crystal  symmetry  case  functional  remark  result
Mg$_3$BeSeTe$_2$S  #8  -  TASK  -  calculated VBM–CBM gap 3.14 eV
PtCuSb  #216  -  r2SCAN  -  E$_f$ -0.25 eV/atom
Mo  Im-3m  -  HSE06  -  density of electronic states g(E) within roughly 0.2 eV on either side of the Fermi level 0.443 states/eV per atom; average v$_F$ 9.698 10⁵ m/s
SnIrSe$_4$  #12  -0.8% (100) biaxial strain  rVV10  without LO-TO splitting  maximum zone-center phonon frequency (no LO-TO splitting) 201 cm-1